First-principles data

formula & system & method & remark & decadic logarithm of the uptake rate ratio r(Ru(0001))/r(SiO$_{2}$) at 150 °C \\
\hline
clean Ru(0001) compared with amorphous SiO$_{2}$ with an OH density of 4.1 nm⁻² & initial uptake of (1-ethyl-1,4-cyclohexadiene)(ethylbenzene)ruthenium after the inhibitor acetic acid (100 Pa; a full layer wherever it stays), gas-phase precursor at a pressure of 10 Pa & transition-state theory on rev-vdW-DF2//r²SCAN+rVV10 (no better than guessing on published processes) & this method missed its lab check on sticking probabilities; first steps on ideal surfaces, not a film's selectivity; one patch of a glass that a learned potential made; the reference surface relaxed to a lower form; the slab has a lower form; this approach missed its lab check on selectivity; uptake on Ru(0001) is rough; uptake on SiO2 is rough & -13.8 \\